Calculated properties

DFT (r2SCAN) run on InGaZnO4 (amorphous, quench rate = 270 K/ps), 13 O atoms (those within 4 Å of the defect) at an O vacancy (charge +2; the missing O was bonded to 2 In and 2 Zn; nearest metals Zn at 1.6 Å, Zn at 1.9 Å, In at 2.5 Å, In at 2.6 Å and Ga at 3.0 Å) (remark: not checked against measurements; a learned potential made the glass; includes a lasting rearrangement of the glass; without the cell's charged background, about 0.2 eV higher per unit of positive charge) finished: mean O 1s ΔBE (initial state, same atoms, defective minus defect-free) = 0.01 eV